Computed values

Calculations on orthorhombic ScNbCo$_2$Bi$_2$ (space group Pmn2$_1$, no. 31) with r²SCAN yield an average on-site force constant of Sc of 129 N/m, an average on-site force constant of Nb of 189 N/m, an average on-site force constant of Co of 161 N/m and an average on-site force constant of Bi of 187 N/m.
Calculations on HgCd3S4 (space group Pmn21) with r2SCAN+rVV10 yield an average on-site force constant of Hg of 71 N/m, an average on-site force constant of Cd of 97 N/m and an average on-site force constant of S of 125 N/m.
Calculations on orthorhombic CdBeTe$_2$ (space group Pna2$_1$, no. 33) with r2SCAN+rVV10 yield an average on-site force constant of Cd of 81 N/m, an average on-site force constant of Be of 95 N/m and an average on-site force constant of Te of 123 N/m.
With r²SCAN, we obtain for trigonal MgSnTeO$_6$ (space group P321, no. 150) an average on-site force constant of Mg of 126 N/m, an average on-site force constant of Sn of 426 N/m, an average on-site force constant of Te of 781 N/m and an average on-site force constant of O of 253 N/m.